Simulation summary

According to HSE06 hybrid DFT, cubic InRh2Ru [#225] (remark: without LO-TO splitting) has a highest zone-center phonon of 195 cm⁻¹.
At the r2SCAN meta-GGA level, rhombohedral ordered In0.125Ga0.375Al0.5P [#160] (remark: without LO-TO splitting) shows a highest zone-center phonon of 479 cm⁻¹.
At the vdW-DF-C09 level, orthorhombic AgCsO2 [#47] (remark: doubtful: it relaxed to a cell whose proportions differ from the given one's by over 8%; without LO-TO splitting) shows a highest zone-center phonon of 538 cm⁻¹.
At the SG4 level, BaNiCu [P-6m2] (remark: without LO-TO splitting) shows a highest zone-center phonon of 213 cm⁻¹.
According to r²SCAN+D3(BJ), trigonal SnZrSSe3 [#156] (under 2 GPa) (remark: without LO-TO splitting) has a highest zone-center phonon of 317 cm⁻¹.
At the r2SCAN meta-GGA level, tetragonal HfSrO3 (+4.5% biaxial strain in (100), no Poisson relaxation) (remark: without LO-TO splitting) shows a highest zone-center phonon of 745 cm⁻¹.
According to PET-OMAD-S+D3(BJ) (machine-learned potential), trigonal ordered W0.25Mo0.75S0.25Se1.75 [#156] (remark: without LO-TO splitting) has a highest zone-center phonon of 429 cm⁻¹.
At the DFT (PBEsol) level, AgHgPO4 [Pc] (remark: without LO-TO splitting) shows a highest zone-center phonon of 1035 cm⁻¹.
At the DFT (PBEsol) level, tetragonal ordered Mg0.5Cd0.5Se [#115] ((100)-plane biaxial strain: -0.75%) (remark: without LO-TO splitting) shows a highest zone-center phonon of 309 cm⁻¹.
According to vdW-DF3-opt1, rhombohedral HfSeH2 [#166] (remark: without LO-TO splitting) has a highest zone-center phonon of 1364 cm⁻¹.
At the HISS level, tetragonal NbZrAs [#139] (remark: without LO-TO splitting) shows a highest zone-center phonon of 301 cm⁻¹.
According to DFT-LDA, orthorhombic ordered SbP0.5As1.5Ga [#25] (remark: without LO-TO splitting) has a highest zone-center phonon of 316 cm⁻¹.